Formula; Symmetry; Case; Method; *NH adsorption energy ΔE from r2SCAN [eV]
SrCuSi; P63/mmc; slab: large; r²SCAN; -0.63